Within HSE06 hybrid DFT, the (110) face of RuV2Ti (F-43m) (slab thickness = 4.2 Å) (remark: doubtful: it includes the strain energy of another functional's geometry) is found to have a surface energy σ of 2.54 J m⁻².

Within DFT (PBEsol), neutral H in an interstitial position in Ir4YGe6 (I-42m) (calculated in a cell of 33 atoms) is found to have a density of states N(E) averaged over approximately EF ± 0.4 eV of 0.314 states/eV per atom.

A neutral B self-interstitial in CoW3B3 (Cmcm) (calculated in a cell of 42 atoms) was studied in r2SCAN+rVV10, where its density of states N(E) averaged over approximately EF ± 0.4 eV equals 0.365 states/eV per atom.

Within r2SCAN meta-GGA, the (110) face of SnCu2Tl2Se4 (Fmm2) (slab thickness = 12.0 Å) is found to have an electron affinity (EA) of 4.46 eV.

O substituting for N (site 6 of 8) in Ti5Zr2HfN8 (R3m) (12.5% O-doped) was studied in HSE06 hybrid DFT, where its density of states N(E) averaged over approximately EF ± 0.4 eV equals 0.317 states/eV per atom.

Within r2SCAN meta-GGA, neutral antisite Au on the Zn sublattice (site 1 of 3) in Zn4Au3Ba2Ge (P-4m2) (30-atom supercell, elemental reference states) is found to have an E_form of -0.17 eV.

Hf13Re2Te10 (C2/m) (middle pair) was studied in TM (remark: doubtful: it includes the strain energy of another functional's geometry), where its pairwise interaction energy ΔE_int (positive = repulsive) equals 0.259 eV.

Within MS-B86bl, a neutral vacant Y site (next to 6 S) in Y3SeS2 (P-3m1) (24-atom supercell, elemental reference states) (remark: doubtful: it includes the strain energy of another functional's geometry) is found to have an E_form of 0.81 eV.

Sb substituting for Se (site 2 of 2) in a sheet of Mo2SSe2Te (1 out of 12) was studied in r2SCAN meta-GGA (remark: doubtful), where its electron work function equals 4.86 eV.

Within DFT (PBEsol), neutral antisite Cr on the Co sublattice in Al5CoCr (P4/mmm) (calculated in a cell of 28 atoms) is found to have a density of states N(E) averaged over approximately EF ± 0.4 eV of 0.522 states/eV per atom, a spin polarization near EF of 4.78 %, a M_tot per cell of 10.78 Bohr magnetons and a maximum site-projected spin moment of 2.629 Bohr magnetons.

Within optB88-vdW, the (11-20) face of HgGe2S2 (R-3m) (slab thickness = 5.4 Å) is found to have a calculated band gap of 0.63 eV.

In the lab, ZrO2 (phase not stated) shows an electron affinity of 2.07 eV. The (010) surface of ZrO2 (C2/m) (11.8 Å film) was studied in HISS+SOC, where its electron affinity (EA) equals 1.93 eV.

Within HSE06 hybrid DFT, a neutral W vacancy (next to 5 Mo and 3 W) in W4Mo3 (R3m) (28-atom cell, Mo-rich) (remark: doubtful: it includes the strain energy of another functional's geometry) is found to have an E_form of 3.99 eV.

Within r2SCAN+rVV10, As substituting for Te (next to 3 Sc) in Sc2GeSb2Te7 (P-3m1) (1 out of 21) (remark: doubtful) is found to have a substitution energy of 1.30 eV.

The (100) face of TiZrGeSi3 (C2) (slab thickness = 6.5 Å) was studied in DFT-LDA, where its calculated band gap equals 0.00 eV.

The (11-20) face of Mg2B (P-3m1) (slab thickness = 6.3 Å) was studied in r2SCAN meta-GGA, where its electron work function equals 3.66 eV.

TiMo6 (C2/m) was studied in MACE-MPA-0 (machine-learned potential), where its atomic volume equals 15.7 Å³/atom.

Within DFT (PBEsol), the (010) surface of Cd4SSe3 (C2/m) (3.9 Å film) is found to have an ionization potential (IP) of 5.25 eV.

The (10-10) face of AlHf6As2 (P-62m) (slab thickness = 18.8 Å) was studied in DFT (PBEsol), where its density of states N(E) averaged over approximately EF ± 0.2 eV equals 0.688 states/eV per atom.

Within PBEsol+DMFT, La3CoGaS7 (P63) is found to have a long-time d-shell moment in the paramagnet (maximum over sites) of 2.775 Bohr magnetons and an instantaneous d-shell moment (maximum over sites) of 2.828 Bohr magnetons.

Ga6In2As3PSb4 (Fmm2) was studied in r2SCAN meta-GGA, where its mixing enthalpy with respect to P-4m2 InGa3P2Sb2 and P-4m2 InGa3As2Sb2 equals 0.327 meV per atom.

Within r2SCAN+D3(BJ), the (11-20) face of InZnPS (R3m) (slab thickness = 12.0 Å) is found to have a surface energy σ of 0.69 J m⁻².

Hg substituting for Ga (site 1 of 3) in Sr2Au3CuGa4 (C222) (1 in 12) was studied in HSE06 hybrid DFT (remark: doubtful: it includes the strain energy of another functional's geometry), where its substitution energy equals 0.35 eV.

Within HSE06 hybrid DFT, LuLa3O6 (R-3) is found to have a calculated width of the largest electronic gap close to EF of 5.342 eV and a calculated electronic gap between occupied and empty levels of 5.342 eV.